{"formula": "(0001) face of β-Si3N4 bearing 6.0 NH2 and 6.0 NH per 100 Å²", "case": "reaction N-H* + GeF4 → N-GeF3* + HF (first ligand exchange), simulation box cross-sectional area: 1.50 nm2", "xc": "r2SCAN+rVV10", "final length of the Ge-N bond formed in the reaction [Å]": 1.76}